PBEsol ΔSCF on r2SCAN+rVV10 geometries run on amorphous HfO2 with 6.7 OH per nm², N atom (bonded to 3 C; one of 2 alike) of intact adsorbed 1,3-dimethylimidazol-2-ylidene, coverage 0.84 per nm² (remark: not checked against measurements; one small patch, and a learned potential made the glass) finished: core-level N 1s binding-energy shift (relative to N bonded to 3 C in gaseous IMe) = -0.23 eV
HSE06 ΔSCF on r2SCAN geometries run on h-BN (P63/mmc), Mg on B's site, at the measured lattice, charge -1, atom: N with 2 B at 1.39 Å and 1 Mg at 1.88 Å, 1.7 Å from the defect (remark: such values missed their lab check) finished: N 1s core-level shift relative to the perfect crystal = -3.37 eV
PBEsol ΔSCF on r2SCAN+rVV10 geometries run on (2×1)-reconstructed Si(100) surface with each dimer atom capped by one Cl, N atom (in C4H12N2Sn; bonded to 2 C and Sn; N-C 1.44 to 1.45 Å, N-Sn 2.02 Å) of reacted Sn(NMe2)4 (split into C4H12Cl2N2Sn (with Cl2 from the slab, with no bond to the surface) and 2 × C2H6N (on Si)), areal coverage of 0.85 per square nanometer (remark: not checked against measurements; other products may be lower) finished: N 1s core-level shift (CLS) referenced to N with 2 C and one Sn as bonded neighbors in the isolated Sn(NMe2)4 molecule = 0.07 eV
HSE06 ΔSCF on r2SCAN+rVV10 geometries run on wurtzite (B4) ZnO with a bare (101̄0) surface, N atom (in C9H24HfN3; bonded to 2 C and Hf, and to Zn of the surface; one of 2 alike) of the adsorbed product of the step Hf(NEtMe)4 → Hf(NEtMe)3* + NEtMe*, areal coverage of 0.75 per square nanometer (remark: not checked against measurements; the product may have lower forms) finished: N 1s CLS (reference: N bound to 2 C and 1 Hf in gas-phase TEMAHf) = 0.70 eV
r2SCAN ΔSCF run on wurtzite GaN (P63mc), S on N's site, charge +1, atom: N with 4 Ga at 1.91 to 1.96 Å, 3.3 Å from the defect (remark: such values missed their lab check) finished: N 1s core-level shift relative to the perfect crystal = 0.46 eV, N 1s initial-state CLS vs. defect-free bulk = 0.47 eV, screening contribution to the N 1s binding-energy shift with respect to the pristine crystal = -0.01 eV
r2SCAN ΔSCF on r2SCAN+rVV10 geometries run on bare α-Al2O3(0001), N atom (bonded to 2 C and Zr) of intact adsorbed ZrCp(NMe2)3, coverage 0.73 per nm² (remark: not checked against measurements; partly dissociated, with a bond stretched by over 18%; at best metastable, as a reacted form is lower) finished: N 1s binding energy shift with respect to N bound to 2 C and one Zr in gas-phase CpZr(NMe2)3 = -0.06 eV, initial-state part of the N 1s shift (relative to N bonded to 2 C and Zr in gaseous ZrCp(NMe2)3) = 0.81 eV, final-state (screening) part of the N 1s shift (relative to N bonded to 2 C and Zr in gaseous ZrCp(NMe2)3) = -0.87 eV
r2SCAN ΔSCF run on beta-Ga2O3 (C2/m), Ge on Ga's site next to N on O's site, charge 0, on the Ga site with 4 O at 1.84 to 1.87 Å and the O site with 4 Ga at 1.87 to 2.07 Å, atom: N with 1 Ge at 1.79 Å and 3 Ga at 1.98 to 2.03 Å, part of the defect (remark: such values missed their lab check) finished: N 1s binding energy minus that of nitrogen substituting for oxygen in charge state -1 = 0.96 eV, initial-state term of ΔEB(N 1s) (reference: N on the O site, defect charge -1) = 0.93 eV, final-state screening term in ΔEB(N 1s) relative to N_O(q = -1) = 0.03 eV
PBEsol ΔSCF on r2SCAN+rVV10 geometries run on bare Ir(111) slab, N atom (in C2H6N; bonded to 2 C, and to 2 Ir of the surface) of the adsorbed product of the step Hf(NMe2)4 → Hf(NMe2)3* + NMe2*, areal coverage of 0.98 per square nanometer (remark: not checked against measurements; the product may have lower forms) finished: binding-energy shift ΔEB of the N 1s level from that of N bound to 2 C and Hf in gaseous Hf[N(CH3)2]4 after addition of the adsorbate-free surface's work function φ = 1.43 eV
RPBE ΔSCF on r2SCAN+rVV10 geometries run on O-covered Mo(110) (0.50 ML, threefold sites, 2×1), N atom (bonded to 2 H and C, and to Mo of the surface) of intact adsorbed BuNH2, areal coverage of 0.89 per square nanometer (remark: not checked against measurements) finished: core-level N 1s binding-energy shift (relative to N bonded to 2 H and C in gaseous BuNH2, after adding the adsorbate-free surface's work function) = 0.08 eV
PBEsol ΔSCF on r2SCAN+rVV10 geometries run on adsorbate-free CoSi₂(111) cut to expose an intact Si-Co-Si sandwich layer, N atom (bonded to N and O) of intact adsorbed N2O, areal coverage of 0.91 per square nanometer (remark: not checked against measurements; at best metastable, as a reacted form is lower) finished: core-level N 1s binding-energy shift (relative to N bonded to N and O in gaseous N2O, after adding the adsorbate-free surface's work function) = -7.54 eV
r2SCAN ΔSCF on r2SCAN+rVV10 geometries run on bare Rh(111) slab, N atom (in C6H18HfN3; bonded to 2 C and Hf) of the adsorbed product of the step Hf(NMe2)4 → Hf(NMe2)3* + NMe2*, areal coverage of 1.01 per square nanometer (remark: not checked against measurements; the product may have lower forms; the hole is probably overscreened in this small cell) finished: binding-energy shift ΔEB of the N 1s level from that of N bound to 2 C and Hf in gaseous Hf[N(CH3)2]4 after addition of the adsorbate-free surface's work function φ = 0.16 eV, final-state (screening) part of the N 1s shift (relative to N bonded to 2 C and Hf in gaseous Hf(NMe2)4, after adding the adsorbate-free surface's work function) = -1.64 eV
r2SCAN ΔSCF on r2SCAN+rVV10 geometries run on amorphous SiO2 with 4.1 OH per nm², N atom (in a molecule with no bond to the surface; bonded to 2 C and Si; accepting an H bond from O) of intact adsorbed SiMe3(NEt2), coverage 0.69 per nm² (remark: not checked against measurements; one small patch, and a learned potential made the glass; the surface is metastable, as it has a lower form; at best metastable, as a reacted form is lower) finished: core-level N 1s binding-energy shift (relative to N bonded to 2 C and Si in gaseous SiMe3(NEt2)) = 0.93 eV, initial-state part of the N 1s shift (relative to N bonded to 2 C and Si in gaseous SiMe3(NEt2)) = 1.66 eV, final-state (screening) part of the N 1s shift (relative to N bonded to 2 C and Si in gaseous SiMe3(NEt2)) = -0.73 eV
HSE06 ΔSCF on r2SCAN geometries run on β-Si₃N₄, nitrogen monovacancy, charge -1, on the N site with 3 Si at 1.73 to 1.74 Å, atom: N with 3 Si at 1.68 to 1.73 Å, 3.1 Å from the defect (remark: such values missed their lab check) finished: N 1s core-level shift relative to the same site in the perfect crystal = -1.09 eV, N 1s core-level binding energy shift relative to the average over N sites in the perfect crystal = -0.99 eV
HSE06 ΔSCF on r2SCAN geometries run on wurtzite AlN, platinum at the aluminum position, charge -3, atom: N with 3 Al at 1.79 to 1.80 Å, 2.5 Å from the defect (remark: such values missed their lab check) finished: N 1s core-level shift relative to the perfect crystal = -2.79 eV
PBEsol ΔSCF on r2SCAN+rVV10 geometries run on non-crystalline InGaZnO₄ carrying 6.9 OH per nm² of surface, N atom (bonded to 2 C and Zr, and to Ga of the surface) of intact adsorbed Zr(NMe2)4, areal coverage of 0.86 per square nanometer (remark: not checked against measurements; one small patch, and a learned potential made the glass; the surface is metastable, as it has a lower form; at best metastable, as a reacted form is lower) finished: N 1s binding energy shift with respect to N bound to 2 C and one Zr in gas-phase TDMAZr = 0.49 eV
r2SCAN ΔSCF on HSE06 geometries run on Si₃N₄/GaN system (polar GaN orientations), N atom (bonded to 1 H at 1.02 Å and 3 Ga at 1.92 to 1.94 Å; 0.9 Å into the GaN from the interface at the N face (000-1) of GaN) in a stack (remark: atoms' shifts narrowly missed their lab check; one small model of the interface) finished: N 1s chemical shift from the average binding energy in the bulk-like region of the GaN = 0.84 eV